Calculated properties

When trigonal In3GaSe4 [P3m1, #156] (+1% biaxial strain in the (0001) plane) is calculated with r2SCAN+D4, the electron band mass is 0.10 m0. When cinnabar (HgS) (-2.25% biaxial strain in the (10-10) plane) is calculated with PBE+D3, the electron band mass is 0.72 m0. Measurements on unstrained HgS (zinc blende, F-43m) find an electron mass of 0.05 m_e. When NaCl-type KBr (at 3 GPa) is calculated with PBE, the electron band mass is 0.36 m0. When KBr (Fm-3m) at ambient pressure is measured, the electron mass is 0.7 m_e (polaron mass, low temperature, cyclotron resonance). We ran PBEsol on monoclinic Ga3AlP4 [Cm, #8] (+2% biaxial strain in the (010) plane) (remark: doubtful) and found that its electron band mass is 0.34 m0.